Relaxed structures from a DFT study of a Si dangling bond (backed by two Si and one O) near the interface of SiO2 on Si0.75Ge0.25(001) strained to Si

They can include metastable forms and reference structures, such as a clean host or a free molecule. Learned potentials proposed many of the starting structures, and made any amorphous part.

A reaction's end (FGe20H5O69Si113, charge +1, net moment 1 μB), relaxed in r2SCAN:
208
Lattice="10.8886 0 0 0 10.8886 0 0.5327 0.1803 30.2467" pbc="T T T"
O 8.335 2.661 0.229
Si 3.929 9.068 0.484
Si 1.65 6.984 0.581
Si 4.328 4.097 0.67
Si 7.563 7.428 0.733
Si 7.25 1.538 0.77
Si 9.461 3.736 0.77
Si 9.287 9.187 0.795
Si 0.976 0.932 0.897
Si 2.54 10.46 1.764
Si 2.811 5.391 1.914
Si 8.423 5.547 1.92
Si 5.63 8.181 1.917
Si 0.192 8.198 1.997
Si 5.792 2.884 2.057
Si 8.326 10.869 2.128
F 3.88 0.643 2.249
Si 0.079 2.627 2.164
Si 4.247 6.771 3.269
Si 1.528 4.049 3.359
Si 7.108 4.233 3.397
Si 9.77 6.795 3.374
Si 6.879 9.546 3.403
Si 9.643 1.306 3.534
Si 1.485 9.456 3.521
Si 4.542 1.644 3.583
Si 2.953 8.122 4.745
Si 8.335 8.173 4.702
Si 2.885 2.763 4.779
Si 8.358 2.788 4.803
Ge 0.175 5.403 4.796
Ge 5.59 5.456 4.754
Ge 0.131 10.844 4.881
Ge 5.615 10.887 4.886
Ge 1.554 1.374 6.207
Ge 7.021 1.428 6.241
Si 4.252 4.087 6.187
Si 9.701 4.066 6.223
Ge 1.583 6.8 6.186
Ge 6.99 6.845 6.167
Si 4.202 9.499 6.202
Si 9.634 9.464 6.209
Si 0.164 2.725 7.596
Si 5.59 2.752 7.585
Si 2.919 5.429 7.592
Si 8.336 5.432 7.554
Si 0.15 8.145 7.552
Si 5.598 8.191 7.568
Si 2.881 10.862 7.584
Si 8.354 10.876 7.596
Si 4.221 1.379 8.906
Si 1.554 4.058 8.934
Si 6.984 4.085 8.933
Si 4.25 6.828 8.945
Si 9.685 6.791 8.91
Si 1.504 9.501 8.922
Si 6.955 9.537 8.933
Si 9.687 1.365 8.961
Si 2.915 2.728 10.308
Si 8.332 2.741 10.32
Ge 5.607 5.434 10.327
Ge 11.036 5.399 10.297
Si 2.882 8.19 10.304
Si 8.329 8.158 10.25
Ge 5.556 10.906 10.302
Ge 11.034 10.852 10.337
Ge 1.567 1.364 11.717
Ge 6.918 1.415 11.73
Si 4.247 4.064 11.723
Si 9.686 4.06 11.73
Ge 1.541 6.785 11.701
Ge 7.009 6.829 11.728
Si 9.621 9.469 11.675
Si 4.191 9.563 11.709
Si 10.956 8.093 13.028
Si 5.579 8.23 13.021
Si 8.243 10.818 13.008
Si 11.063 2.712 13.074
Si 2.934 5.423 13.094
Si 8.362 5.425 13.123
Si 5.563 2.779 13.187
Si 2.886 10.895 13.165
Si 9.622 1.285 14.269
Si 1.433 9.422 14.328
Si 1.575 4.052 14.434
Si 4.287 6.879 14.39
Si 6.999 4.131 14.528
Si 9.668 6.795 14.525
Si 6.899 9.524 14.45
Si 4.21 1.417 14.582
Si 10.915 10.748 15.597
Si 8.393 2.645 15.723
Si 2.81 8.145 15.706
Ge 11.106 5.403 15.841
Si 8.29 8.217 15.823
Ge 5.788 5.737 15.86
Ge 5.597 10.912 15.923
Si 3.047 2.968 15.966
O 1.097 0.903 16.272
Si 10.094 3.61 17.006
Si 4.225 4.601 17.1
Si 1.827 6.569 17.144
Si 3.951 9.611 17.081
Si 9.438 9.756 17.114
Si 7.314 1.156 17.172
Si 0.831 1.995 17.443
O 2.339 2.612 17.462
Ge 6.947 7.182 17.514
O 3.044 5.603 17.664
O 8.384 10.899 17.666
H 3.022 10.535 17.788
O 5.036 3.98 18.364
H 9.662 3.975 18.367
O 10.009 8.963 18.43
O 6.82 2.012 18.467
O 1.115 7.209 18.458
Si 5.317 8.558 18.596
O 11.213 1.163 18.735
Si 6.335 3.408 19.128
O 7.559 4.479 19.174
O 9.594 6.416 19.202
Si 10.639 7.667 19.186
Si 8.012 6.035 19.395
O 5.88 9.869 19.427
O 4.725 7.529 19.737
Si 10.898 1.228 20.317
O 9.301 1.164 20.644
O 5.848 3.106 20.621
O 11.035 8.137 20.679
O 0.629 2.614 20.837
Si 5.585 10.42 20.927
O 4.605 0.809 21.013
O 7.726 6.369 20.971
O 0.68 10.787 20.972
O 3.226 2.999 21.155
Si 4.514 7.679 21.343
Si 4.672 2.37 21.443
O 6.999 10.882 21.52
O 1.555 4.973 21.573
Si 10.906 9.453 21.612
Si 1.75 3.355 21.725
O 2.99 7.278 21.692
O 4.874 9.211 21.749
Si 8.551 0.259 21.773
O 9.322 9.726 21.845
O 5.472 6.688 22.175
Si 6.974 6.147 22.397
Si 2.277 6.076 22.506
O 6.95 4.587 22.85
O 5.111 2.597 22.989
O 0.744 9.183 23.02
O 8.656 1.016 23.186
O 1.51 2.818 23.228
O 3.417 5.267 23.328
O 1.256 6.674 23.597
O 7.633 7.014 23.599
Si 6.14 3.55 23.806
H 1.996 3.203 23.964
Si 0.612 8.043 24.15
O 9.968 7.746 24.476
Si 8.014 1.239 24.638
O 7.122 2.584 24.643
O 5.314 4.431 24.889
Si 3.871 5.144 24.863
Si 8.519 7.264 24.927
O 7.125 10.828 25.084
O 2.741 4.175 25.52
O 1.342 8.541 25.484
O 9.271 1.495 25.613
O 3.962 6.596 25.558
O 8.624 5.869 25.76
O 7.932 8.431 25.899
H 2.819 10.572 25.896
O 5.411 8.83 25.951
Si 6.837 9.603 26.114
O 0.671 2.74 26.339
Si 2.126 9.457 26.55
Si 4.487 7.678 26.643
Si 10.053 2.287 26.762
Si 1.952 3.603 26.803
O 9.246 3.64 27.152
Si 8.851 5.21 27.214
O 3.213 8.466 27.27
O 2.955 2.647 27.638
O 1.058 10.057 27.613
O 6.877 10.277 27.603
O 5.144 4.132 27.72
O 1.538 4.884 27.695
O 5.305 6.83 27.773
O 10.162 1.2 27.962
O 10.045 6.029 27.981
O 5.216 1.452 28.09
O 7.483 5.341 28.062
Si 4.394 2.822 28.334
Si 5.904 5.435 28.34
Si 11.098 10.96 28.634
Si 6.084 0.237 28.723
Si 11.379 5.509 28.742
O 5.081 10.097 29.489
O 1.26 0.917 29.555
O 1.252 6.671 29.571
H 7.784 7.361 29.551
O 10.202 9.966 29.552
O 10.922 4.328 29.747
O 7.131 0.909 29.759
O 4.196 3.124 29.931
O 5.671 5.347 29.955
O 3.44 8.064 30.235

A reaction's end (FGe20H5O69Si113, charge +1, net moment 1 μB), relaxed in HSE06:
208
Lattice="10.8886 0 0 0 10.8886 0 0.5327 0.1803 30.2467" pbc="T T T"
O 2.828 8.199 0.176
O 8.32 2.714 0.276
Si 4.443 4.099 0.594
Si 1.676 7.093 0.587
Si 3.95 9.323 0.616
Si 1.2 1.263 0.75
Si 7.254 1.559 0.769
Si 9.418 3.8 0.848
Si 7.456 7.38 0.777
Si 9.154 9.1 0.751
Si 2.837 5.398 1.824
Si 2.834 0.053 1.948
Si 5.582 8.207 1.949
Si 8.306 5.532 2
Si 0.105 8.194 1.966
Si 5.687 2.768 2.061
Si 8.299 10.845 2.105
Si 10.897 2.623 2.212
Si 4.2 6.772 3.243
Si 4.211 1.409 3.316
Si 1.511 4.072 3.303
Si 1.472 9.564 3.32
Si 6.989 4.15 3.407
Si 9.705 6.811 3.378
Si 6.854 9.55 3.406
Si 9.59 1.279 3.538
Si 2.87 8.176 4.646
Si 2.873 2.761 4.711
Si 8.299 8.189 4.715
Si 8.295 2.762 4.803
Ge 0.148 5.409 4.757
Ge 5.524 5.457 4.75
Ge 0.127 10.819 4.843
Ge 5.504 10.915 4.786
Ge 1.518 1.397 6.145
Ge 1.535 6.839 6.121
Ge 6.943 6.841 6.142
Si 4.154 9.5 6.128
Ge 6.917 1.408 6.181
Si 4.185 4.082 6.151
Si 9.667 4.062 6.174
Si 9.608 9.479 6.187
Si 8.305 5.429 7.525
Si 2.866 5.45 7.545
Si 5.539 8.197 7.531
Si 11.002 8.154 7.534
Si 2.845 10.87 7.533
Si 11.012 2.726 7.564
Si 5.537 2.764 7.559
Si 8.289 10.887 7.552
Si 4.177 1.383 8.867
Si 9.632 1.372 8.912
Si 1.512 4.071 8.888
Si 6.948 4.084 8.893
Si 4.2 6.833 8.904
Si 9.648 6.793 8.876
Si 1.476 9.513 8.88
Si 6.912 9.534 8.89
Si 8.29 8.162 10.222
Si 2.877 2.74 10.275
Si 8.293 2.746 10.297
Ge 5.571 5.442 10.292
Ge 11.001 5.407 10.275
Si 2.845 8.2 10.279
Ge 5.521 10.913 10.273
Ge 10.992 10.861 10.296
Si 9.592 9.473 11.64
Ge 1.528 1.37 11.676
Ge 6.884 1.419 11.706
Si 4.216 4.068 11.687
Si 9.649 4.065 11.699
Ge 1.51 6.793 11.676
Ge 6.972 6.833 11.696
Si 4.157 9.569 11.678
Si 11.031 2.719 13.046
Si 10.93 8.109 13.012
Si 5.546 8.238 12.997
Si 8.22 10.819 12.987
Si 2.911 5.43 13.07
Si 8.33 5.431 13.097
Si 2.854 10.904 13.137
Si 5.528 2.786 13.167
Si 9.601 1.289 14.242
Si 1.417 9.434 14.316
Si 1.549 4.054 14.397
Si 4.262 6.887 14.369
Si 6.871 9.526 14.423
Si 6.969 4.138 14.499
Si 9.637 6.803 14.492
Si 4.174 1.42 14.557
Si 10.888 10.755 15.584
Si 8.369 2.651 15.688
Si 2.804 8.159 15.7
Ge 11.086 5.412 15.8
Ge 5.767 5.749 15.842
Si 8.254 8.213 15.8
Si 3.01 2.973 15.942
Ge 5.572 10.916 15.899
O 1.051 0.889 16.305
Si 10.067 3.623 16.962
Si 7.293 1.166 17.142
Si 4.198 4.602 17.074
Si 1.807 6.574 17.115
Si 3.956 9.611 17.094
Si 9.404 9.753 17.081
Si 0.795 2.011 17.446
O 2.301 2.627 17.431
Ge 6.934 7.179 17.508
O 3.018 5.605 17.63
O 8.362 10.908 17.623
H 3.02 10.54 17.781
O 5.018 3.979 18.327
H 9.624 4.009 18.311
O 6.797 2.022 18.432
O 1.089 7.216 18.419
O 9.984 8.958 18.387
Si 5.339 8.575 18.621
O 11.183 1.241 18.77
Si 6.311 3.412 19.102
O 7.54 4.477 19.133
O 9.585 6.426 19.188
Si 10.625 7.681 19.161
Si 8.012 6.021 19.389
O 5.933 9.868 19.45
O 4.764 7.545 19.763
Si 10.919 1.264 20.363
O 5.828 3.126 20.595
O 11.041 8.168 20.639
O 9.334 1.209 20.736
O 0.675 2.631 20.891
O 4.65 0.804 21
O 7.751 6.308 20.971
Si 5.644 10.427 20.951
O 0.702 10.801 20.963
O 3.254 2.979 21.26
Si 4.576 7.688 21.373
Si 4.712 2.353 21.465
O 1.598 4.989 21.637
Si 10.936 9.463 21.602
O 7.045 10.91 21.561
O 3.054 7.282 21.718
Si 8.596 0.271 21.846
Si 1.778 3.37 21.801
O 4.939 9.218 21.773
O 9.357 9.734 21.852
O 5.543 6.703 22.197
Si 7.026 6.114 22.414
Si 2.342 6.095 22.551
O 6.971 4.564 22.887
O 5.228 2.518 22.988
O 0.786 9.18 22.997
O 8.736 0.964 23.287
O 1.5 2.85 23.299
O 3.485 5.271 23.343
O 7.739 6.964 23.591
O 1.361 6.722 23.66
Si 6.199 3.495 23.838
H 1.916 3.281 24.05
Si 0.679 8.088 24.177
O 10.041 7.76 24.495
Si 8.103 1.22 24.74
O 7.211 2.566 24.685
O 5.307 4.327 24.902
Si 3.916 5.132 24.88
Si 8.607 7.222 24.929
O 7.213 10.814 25.181
O 2.705 4.276 25.545
O 1.378 8.657 25.499
O 4.089 6.582 25.554
O 8.749 5.817 25.739
O 9.342 1.461 25.751
O 7.97 8.362 25.895
O 5.459 8.843 25.97
H 2.848 10.623 26.12
Si 6.91 9.556 26.16
O 0.795 2.68 26.421
Si 4.565 7.667 26.652
Si 2.163 9.447 26.664
Si 10.182 2.243 26.876
Si 2.07 3.572 26.852
O 9.391 3.621 27.228
Si 9.011 5.202 27.21
O 3.261 8.398 27.278
O 3.222 2.643 27.485
O 5.389 4.154 27.647
O 6.965 10.159 27.674
O 5.421 6.838 27.765
O 1.107 9.949 27.795
O 5.433 1.438 27.942
O 1.662 4.739 27.884
O 10.242 6.039 27.883
O 10.36 1.183 28.105
O 7.662 5.409 28.073
Si 4.646 2.823 28.208
Si 6.074 5.464 28.322
Si 6.186 0.228 28.712
Si 0.601 5.537 28.787
Si 11.027 10.761 28.792
O 9.922 9.75 29.427
O 1.405 6.744 29.507
O 5.12 10.209 29.536
H 7.722 7.317 29.592
O 7.23 0.927 29.724
O 4.524 3.09 29.807
F 2.127 2.544 29.918
O 10.865 4.543 29.887
O 5.799 5.376 29.931
O 0.966 0.323 30.118

A reaction's end (FGe20H5O69Si113, charge +1, net moment 1 μB), relaxed in HSE06:
208
Lattice="10.8886 0 0 0 10.8886 0 0.5327 0.1803 30.2467" pbc="T T T"
O 2.856 8.074 0.11
O 8.268 2.693 0.275
Si 4.198 8.926 0.366
Si 4.328 4.078 0.64
Si 1.647 7.031 0.609
Si 1.299 1.451 0.766
Si 7.209 1.533 0.783
Si 9.382 3.775 0.832
Si 7.547 7.369 0.756
Si 9.213 9.148 0.773
F 3.614 10.343 1.132
Si 2.797 5.391 1.89
Si 8.326 5.519 1.991
Si 5.666 8.083 1.976
Si 0.126 8.196 1.985
Si 5.642 2.764 2.054
Si 8.287 10.852 2.116
Si 10.878 2.678 2.212
Si 2.564 0.328 2.329
Si 4.195 6.746 3.288
Si 1.476 4.093 3.373
Si 6.974 4.147 3.399
Si 9.698 6.816 3.395
Si 1.437 9.506 3.44
Si 6.833 9.565 3.41
Si 9.597 1.281 3.539
Si 4.213 1.513 3.473
Si 2.894 8.158 4.701
Si 8.278 8.198 4.718
Si 2.838 2.831 4.817
Si 8.291 2.764 4.79
Ge 0.12 5.433 4.805
Ge 5.529 5.437 4.777
Ge 5.494 10.909 4.826
Ge 0.093 10.837 4.89
Ge 1.499 1.404 6.201
Ge 6.923 1.419 6.202
Si 4.182 4.12 6.231
Si 9.639 4.063 6.201
Ge 1.531 6.84 6.17
Ge 6.937 6.847 6.165
Si 4.148 9.504 6.183
Si 9.578 9.481 6.222
Si 8.29 5.435 7.543
Si 10.989 2.738 7.59
Si 5.537 2.763 7.58
Si 2.858 5.474 7.601
Si 5.54 8.198 7.556
Si 10.989 8.165 7.553
Si 2.833 10.877 7.564
Si 8.277 10.897 7.577
Si 4.173 1.387 8.895
Si 9.621 1.379 8.945
Si 1.498 4.076 8.921
Si 6.939 4.091 8.922
Si 9.641 6.795 8.897
Si 1.461 9.521 8.912
Si 6.905 9.542 8.919
Si 4.198 6.854 8.95
Si 8.287 8.167 10.233
Si 2.87 2.744 10.288
Si 8.285 2.755 10.313
Ge 5.563 5.446 10.312
Ge 10.99 5.412 10.292
Si 2.836 8.217 10.302
Ge 5.512 10.916 10.292
Ge 10.982 10.869 10.316
Ge 1.524 1.376 11.697
Ge 6.879 1.424 11.722
Si 4.207 4.072 11.707
Si 9.642 4.07 11.72
Ge 1.503 6.799 11.692
Ge 6.969 6.838 11.713
Si 9.584 9.475 11.659
Si 4.15 9.579 11.704
Si 10.924 8.111 13.02
Si 5.542 8.242 13.005
Si 8.212 10.824 12.995
Si 11.026 2.725 13.056
Si 2.902 5.436 13.078
Si 8.324 5.436 13.109
Si 5.523 2.79 13.174
Si 2.847 10.911 13.152
Si 9.597 1.291 14.251
Si 1.41 9.435 14.324
Si 1.543 4.061 14.409
Si 4.258 6.89 14.376
Si 6.866 9.53 14.431
Si 6.965 4.14 14.509
Si 9.635 6.805 14.505
Si 4.173 1.425 14.568
Si 10.887 10.759 15.586
Si 8.366 2.653 15.694
Si 2.798 8.16 15.701
Ge 11.08 5.413 15.813
Ge 5.763 5.751 15.844
Si 8.257 8.223 15.8
Si 3.013 2.981 15.94
Ge 5.567 10.919 15.905
O 1.063 0.895 16.29
Si 10.068 3.615 16.972
Si 7.29 1.166 17.143
Si 4.196 4.608 17.078
Si 1.805 6.576 17.118
Si 3.947 9.614 17.095
Si 9.405 9.761 17.087
Si 0.808 2.01 17.437
O 2.31 2.63 17.433
Ge 6.931 7.186 17.5
O 3.016 5.609 17.64
O 8.359 10.91 17.633
H 3.015 10.538 17.794
O 5.011 3.983 18.336
H 9.629 3.99 18.327
O 6.792 2.022 18.435
O 1.091 7.223 18.424
O 9.98 8.963 18.396
Si 5.332 8.573 18.612
O 0.33 1.218 18.76
Si 6.308 3.413 19.099
O 7.536 4.479 19.137
O 9.585 6.423 19.18
Si 10.622 7.68 19.157
Si 8.009 6.026 19.371
O 5.92 9.867 19.451
O 4.761 7.541 19.759
Si 10.922 1.245 20.342
O 5.829 3.119 20.596
O 11.031 8.156 20.644
O 9.329 1.177 20.675
O 0.653 2.616 20.893
O 4.643 0.799 21.018
O 7.748 6.324 20.956
Si 5.633 10.42 20.95
O 0.699 10.791 20.972
O 3.244 2.974 21.228
Si 4.572 7.681 21.364
Si 4.702 2.355 21.455
O 1.589 4.972 21.64
Si 10.927 9.452 21.602
O 7.038 10.901 21.557
O 3.054 7.261 21.715
Si 8.594 0.268 21.805
Si 1.772 3.351 21.784
O 4.93 9.21 21.775
O 9.351 9.73 21.858
O 5.537 6.697 22.195
Si 7.026 6.118 22.393
Si 2.348 6.072 22.546
O 6.981 4.565 22.863
O 5.195 2.549 22.987
O 0.774 9.16 23
O 8.752 1.016 23.222
O 1.52 2.82 23.286
O 3.485 5.237 23.341
O 7.733 6.964 23.58
O 1.386 6.704 23.671
Si 6.198 3.51 23.816
H 1.983 3.227 24.02
Si 0.683 8.062 24.171
O 10.055 7.692 24.493
Si 8.09 1.218 24.666
O 7.199 2.564 24.656
O 5.346 4.359 24.904
Si 3.936 5.129 24.873
Si 8.6 7.215 24.914
O 7.188 10.791 25.029
O 4.087 6.594 25.523
O 1.361 8.643 25.501
O 2.77 4.238 25.571
O 9.302 1.43 25.717
O 8.685 5.828 25.762
O 7.997 8.393 25.857
O 5.49 8.832 26.013
H 2.885 10.595 26.035
Si 6.933 9.584 26.081
O 0.731 2.729 26.32
Si 4.563 7.653 26.645
Si 2.179 9.453 26.624
Si 10.142 2.251 26.811
Si 2.005 3.579 26.823
O 9.33 3.608 27.186
Si 8.928 5.179 27.217
O 3.263 8.4 27.261
O 7.06 10.321 27.532
O 3.039 2.594 27.583
O 5.269 4.053 27.7
O 1.581 4.773 27.819
O 5.353 6.77 27.771
O 1.157 10.007 27.759
O 10.129 6.015 27.95
O 10.372 1.223 28.051
O 5.243 1.358 28.098
O 7.56 5.321 28.067
Si 4.472 2.767 28.296
Si 5.978 5.38 28.33
Si 6.199 0.179 28.664
Si 0.529 5.504 28.789
Si 11.135 10.873 28.763
O 5.298 9.867 29.322
O 10.081 9.88 29.5
O 1.331 6.687 29.553
H 7.731 7.307 29.585
O 7.157 0.874 29.755
O 10.865 4.423 29.847
O 1.191 0.585 29.942
O 4.232 3.117 29.869
O 5.703 5.314 29.937
